formula, symmetry, system, method, remark, result, expt.
Cu₃Ni, -, "(111)-oriented slab, about 8 Å thick, with Pt for the outermost Cu", PBE, -, spin polarisation near the Fermi level -28.74 %; largest spin moment on one atom 0.307 μB, -
(010) CoFe surface, Cmmm, 12.0 Å film, PET-OMat-S (machine-learned potential), -, surface energy 2.3 J/m², -
(11-20) Ca₂NI surface, R-3m, 5.6 Å film, PBEsol, -, mean distance to the nearest neighbour 2.521 Å; distance between the film's outermost nuclei 4.780 Å; shortest distance between two atoms 2.178 Å, -
Sc₂InN₃, I4/mmm, -, LDA, -, calculated band gap 0.4 eV, -
cubic GaAs, -, -, HSE06@PBE, -, calculated band gap 0.8 eV, band gap = 1.43 eV (zincblende)
BAs, P6₃/mmc, "two-dimensional structure, 1 layer", LDA, -, ionization potential 5.1 eV, -
Cu₃Sn, -, "(0001)-oriented slab, about 9 Å thick, with Au for the outermost Sn", PW91, doubtful, density of states within about 0.2 eV of the Fermi level 0.269 states/eV per atom, -
ordered W₀.₅Mo₀.₅SeTe, P3m1, "antimony dopant on a selenium site (Sb_Se) (next to 3 W), 1 in 8", PBEsol, doubtful: it includes the strain energy of another functional's geometry, substitution energy 2.1 eV, -
ordered Li₂Se₀.₅S₀.₅, P4/mmm, -, SCAN, -, volume 17 Å³ per atom, -
C49 ZrSi₂, -, "neutral silicon vacancy defect (v_Si) (next to 4 Si and 4 Zr), 30-atom cell", WC, -, density of states within about 0.4 eV of the Fermi level 0.260 states/eV per atom, -
Fe₄Co₂NiPd, Pmma, -, PET-OMat-S (machine-learned potential), doubtful: it relaxed to a cell whose proportions differ from the given one's by over 8%, transverse speed of sound in a polycrystal 2.432 km/s; elastic Debye temperature 355.5 K, -
InBP2, R3m, "Pb substituting for In, 1 in 7", r2SCAN, -, density of states within about 0.4 eV of the Fermi level 0.134 states/eV per atom, -